## cubic Bi1 Cu6 P1 S8 in F-43m, #216
PBEsol results
calculated band gap: 0.00 eV

## Ga2Al3P5 in Cm, Si substituting for P (site 5 of 5), 1 in 15
HSE06 results
calculated largest energy gap near the Fermi level: 1.730 eV
calculated energy separation between the highest filled and lowest empty states: 0.000 eV